First-principles data

According to r2SCAN, Be<sub>2</sub>Si<sub>2</sub>As<sub>3</sub>P (#5) has a donor level depth E<sub>C</sub> − E<sub>D</sub> (hydrogenic model) of 59.2 meV, an a<sub>B</sub>* of a hydrogen-like donor of 11.4 angstrom and a total (electronic + ionic) dielectric constant ε<sub>0</sub> for screening of a point charge of 10.4.